When the reaction CH2CH* + O* → C2H2* + OH* on Rh(100) is calculated with optB88-vdW//rev-vdW-DF2 (remark: the same calculation in rev-vdW-DF2 missed its lab check; a lower path, on which other bonds change too, may exist), the activation barrier from the separately adsorbed reactants is 1.20 eV.

When the reaction Mo(PhEt)2* + O* → Mo(PhEt)* + cyclo[C(CH2CH3)(O)CHCHCHCHCH]* on Mo(110) precovered with 9.1 O per nm² (1.75 nm² cell, PhEt: ethylbenzene) is calculated with r²SCAN+rVV10//rev-vdW-DF2 (remark: the same calculation in rev-vdW-DF2 missed its lab check on clean surfaces' barriers; includes a transfer of charge that depends on the cell, and is probably overstated; the path may rise further; only an estimate, as no saddle converged), the activation barrier from the separately adsorbed reactants is 1.72 eV.

We ran optB88-vdW//rev-vdW-DF2 on the reaction CHCHCHCHCCH* + O* → CHCHCCHCCH* + OH* on Ir(100) (remark: the same calculation in rev-vdW-DF2 missed its lab check) and found that its activation barrier from the separately adsorbed reactants is 1.38 eV.

We ran RPBE//rev-vdW-DF2 on the reaction of adsorbed H₂ with adsorbed I to give adsorbed HI and adsorbed H on the (100) surface of HfN terminated by both Hf and N (remark: freeing the products takes more than this barrier; the path's real top is probably higher; only an estimate, as no saddle converged; a reactant or product has no intact minimum) and found that its activation barrier from the separately adsorbed reactants is 1.94 eV.

When the reaction TiF4* + SiI3* → TiF3* + SiFI3* on Si/Ti-terminated C54-TiSi2(131) (axes a < b < c) is calculated with RPBE//rev-vdW-DF2 (remark: only an estimate, as no saddle converged), the activation barrier from the separately adsorbed reactants is 1.76 eV.

When CH₂C(O)CHCHCHCH* + O* → CH₂C(O)CHCHCHC* + OH* on Pt(111) is calculated with RPBE//rev-vdW-DF2, the activation barrier from the separately adsorbed reactants is 1.66 eV.

We ran RPBE//rev-vdW-DF2 on the reaction Ru(hfac)* + O* → Ru* + CF3C(O)2CHC(CF3)O* on Ru(0001) (hfac: hexafluoroacetylacetonate) (remark: the saddle is only one stage's, and another may be higher; the barrier may be far too high, as the path may not begin at the reactant's lowest pose; DFT didn't follow the whole path) and found that its activation barrier from the separately adsorbed reactants is 1.38 eV.

When Ni(tmeda)Cl₂* + Zn* → Ni(tmeda)Cl* + ZnCl* on Ni(111) (tmeda: tetramethylethylenediamine) is calculated with RPBE//rev-vdW-DF2 (remark: only an estimate, as no saddle converged), the activation barrier from the separately adsorbed reactants is 0.62 eV.

We ran rev-vdW-DF2 on the NH₂* + O* → NH* + OH* reaction on η2-phase CuAl(001) (Al/Cu-terminated, b < c < a) (remark: this method missed its lab check) and found that its activation barrier from the separately adsorbed reactants is 1.08 eV.

When the step Ni(CH₂CHCH₂)₂* + H* -> Ni(CH₂CHCH₂)* + CH₃CHCH₂* over Ni/Si-terminated NiSi(010), axes b < a < c is calculated with RPBE//rev-vdW-DF2 (remark: a much lower path may exist; only an estimate, as no saddle converged), the activation barrier from the separately adsorbed reactants is 1.89 eV.

When the reaction acac* + H2O2* → Hacac* + OOH* on Co(0001) (Hacac: acetylacetone (enol), acac: acetylacetonate) is calculated with RPBE//rev-vdW-DF2 (remark: only an estimate, as no saddle converged; a reactant or product has no intact minimum; further bonds break past the saddle), the activation barrier from the separately adsorbed reactants is 1.16 eV.